{"compound": "K₃LuBr₆", "space_group": "P2₁/c", "method": "r2SCAN+rVV10", "volumetric mass density [g/cm^3]": 3.78, "decomposition energy ΔE_d (compound minus competing phases) [meV atom⁻¹]": 6, "cohesion energy [eV per atom]": 3.67}